Calculated properties

r²SCAN run on Ga1 In1 O2 (space group P21/m) finished: formation energy from the elements = -1.66 eV atom⁻¹
r²SCAN run on Sr3La2As4 (space group R-3m) finished: formation energy from the elements = -1.45 eV atom⁻¹